We ran GGA-PBEsol on ordered AlP₀.₇₅As₀.₂₅ (P3m1) and found that its calculated minimum direct energy gap is 1.935 eV.
When a (100)-oriented slab of F₂HTl (with a thickness of about 9 Å, orientation given in the ordered crystal's own axes) is calculated with HSE, the calculated minimum direct energy gap is 4.632 eV.